cadmium nitride [P3̄m1, #164]; PBEsol; formation energy from the elements: 0.61 eV atom⁻¹ [experiment: Cd3N2 (Ia-3): formation enthalpy = 162 kJ/mol (298 K)]